With HSE06 (partly with r2SCAN force constants) + T-matrix and Boltzmann transport, we obtain for Sn on Zr's site in monoclinic ZrO2 (P21/c) (neutral, averaged over directions) (remark: the same calculation in r2SCAN missed its lab check; the host's anharmonic force constants fit less well than usual) a defect concentration nd that lowers κL by 10% at room temperature of 1.2e+20 cm⁻³.
With ωB97M-V//ωB97X-D3(BJ), we obtain for gaseous Mo(O)Me⁻ (anion of: methyloxomolybdenum) (remark: a ground state's spin is unsure) a spin degeneracy of the electronic ground state of 3.
Calculations on C_S point defect in a free-standing Cairo-pentagonal PdS₂ monolayer with DFT-HSE06 (remark: a hybrid suits the metal reservoir poorly; not checked against measurements) yield a formation energy when neutral (from graphite and α-S) of 2.77 eV.
With r2SCAN ΔSCF, we obtain for a Hf atom (bonded to 5 O at 1.98 to 2.25 Å; 2.7 Å into the monoclinic HfO2(001) from the electrode's outer plane) in a stack of monoclinic HfO2(001) between Ti3AlC(001) electrodes (remark: atoms' shifts narrowly missed their lab check; one small model of the interface; the stack's own moments are left out; a final state screened by an electron from the metal, up to 1 eV under the poorly screened one; the oxide's binding energies are probably too high) a Hf 4f core-level shift relative to the free HfF₄ molecule (solid BE from EF, molecular BE from E_vac) of -9.16 eV.
Calculations on Al5Mo (R-3c) (0.2 at.% excess Mo) with r2SCAN + dilute-defect thermodynamics (remark: this method missed its lab check on diffusion in compounds) yield a Q_eff for basal-plane diffusion via Al vacancies at 300 °C, E_f + Em of 1.05 eV, an apparent basal-plane diffusion activation energy at 300 °C, Mo antisite–vacancy complex mechanism, formation plus migration of 2.19 eV and an Ea,eff(Al_i, basal, 300 °C), formation + migration of 5.34 eV.
Calculations on hexagonal LaNi₄B (P6/mmm, #191) with DFT-r2SCAN yield a lattice parameter a of 5.075 angstrom and a unit cell dimension c of 6.929 angstrom. As measured, LaNi4B (P6/mmm) has a = 5.122, c = 6.99 Å (298 K).
With DFT-r2SCAN, we obtain for vacancy-trapped nitrogen in cubic Al (Fm3̄m, #225) (N neighboring 4 Al, incl. vacancy formation, μ_N from N₂(g)) (remark: not checked against measurements; a site further from the vacancy may bind it more) an energy of solution ΔE_sol (ZPE not included) of -0.04 eV and a heat of solution with zero-point correction of -0.01 eV.
Calculations on gaseous Mo(Me-amd)2 (name: bis(N,N'-dimethylacetamidinato)molybdenum) with ωB97X-D3(BJ) yield a zero point energy (ZPE) of 7.156 eV.
Calculations on an interstitial B atom in 3C-SiC (F4̄3m, #216) (defect charge +3, carrier-phonon scattering not included) with PBEsol (partly with r2SCAN force constants) + T-matrix and Boltzmann transport (remark: the same calculation in r2SCAN missed its lab check on dopants that give free carriers; the defect's scattering is probably a little low; may not be converged in the phonon mesh) yield a defect concentration nd that lowers κL by 10% at room temperature of 1.3e+19 cm⁻³ and a defect concentration nd that lowers κL by 50% at room temperature of 3.9e+20 cm⁻³.
Calculations on the gas-phase abstraction Ru(Me-amd)2(CO)2 + H → Ru(CH3NC(CH3)NCH2)(Me-amd)(CO)2 + H2 (Me-amd: N,N'-dimethylacetamidinate) with ωB97X-D3(BJ) yield a q_Ru (Hirshfeld, product 1) of 0.42 e, a newly formed H–H bond length in the second product of 0.76 angstrom and a H–H Mayer bond order (newly formed bond, second product) of 1.00.
Calculations on an isolated neutral Li–Zr atom pair (lowest state found, referenced to the free atoms) with scalar-relativistic CCSD(T) (remark: not checked against measurements) yield an interaction energy at a separation of 0.8 Å of 70.54 eV, an interaction energy at a separation of 0.9 Å of 46.28 eV, an interaction energy at a separation of 1 Å of 30.34 eV, an interaction energy at a separation of 1.1 Å of 19.84 eV, an interaction energy at a separation of 1.2 Å of 13.02 eV and an interaction energy at a separation of 1.3 Å of 8.640 eV.
With optB88-vdW//rev-vdW-DF2, we obtain for CH2OH adsorbed on Mo/N-terminated β-Mo2N(001) (remark: the same calculation in rev-vdW-DF2 missed its lab check; the program warned about an electronic state) a reaction energy to form it from the gases CH₄, H₂O and H₂ of 0.42 eV.
Calculations on the third transition state in the aqueous cleavage of the Si-N bond of Si(NHSiH3)2(OH)-NHSiH3 (a cluster model of silicon nitride) by HF with HCl (3 further explicit waters, etchant at 1 mol/L, its parts already together, associative path; at this point: Si-N breaks) with B3LYP-D4/C-PCM yield a distance between the central Si and the leaving N of 2.589 angstrom and a magnitude of the imaginary wavenumber of 110 1/cm.
Calculations on W(110)-supported Zn2 cluster (lowest total energy among the structures sampled, no cluster-surface reaction) with r2SCAN+rVV10 (remark: this method missed its lab check) yield an energy released per atom when isolated adatoms aggregate into the cluster (positive if exothermic) of 0.09 eV, an adatom detachment energy (one atom, final state an isolated adatom) of 0.18 eV, an E_form per atom (vs. bulk metal) of -0.37 eV and a cluster binding energy per atom with respect to atoms in vacuum (> 0 if bound) of 2.05 eV.
With r2SCAN+rVV10, we obtain for a T-phase (P42/nmc) Hf₀.₅Zr₀.₅O₂ (101) film with 5 layers of metal ions and vacuum on both sides (Miller indices referred to a 3.6 × 3.6 × 5.2 Å cell, alternating Hf and Zr planes, 1 O each replaced by 2 F per surface per 45 Å² cell) (remark: not checked against measurements) a specific surface energy (mean of both faces, relative to the crystal and free HF and H2O at 0 K) of 0.6 J/m2, a formation energy relative to bulk monoclinic P21/c and gas-phase HF and H₂O at 0 K of 256.3 meV per cation, a polymorph energy of the bulk from which the slab was cut, measured from the monoclinic (P21/c) bulk of 94.9 meV per cation, a substitution energy per O replaced with 2 F, relative to the clean slab, with HF as reactant and H₂O as by-product (negative if exothermic) of -2.627 eV, a magnitude of the vacuum-level offset between the two faces of 0.03 eV and an ionization energy shift with respect to the bare film (referenced to the bulk band edge, average of both faces) of 0.78 eV.
With binary-encounter-Bethe (BEB) theory on Hartree-Fock orbitals with an ωB97M-V threshold, we obtain for gaseous W(CO)5(NH3) (name: amminepentacarbonyltungsten) (remark: not checked against measurements; its ionization threshold is unsure; Hartree-Fock's electronic state may differ from DFT's) an electron-impact TICS at 8 eV of 0.299 Å², an electron-impact TICS at 10 eV of 1.61 Å², an electron-impact TICS at 12 eV of 2.82 Å², an electron-impact TICS at 15 eV of 4.25 Å², an electron-impact TICS at 20 eV of 7.37 Å² and an electron-impact TICS at 30 eV of 13.8 Å².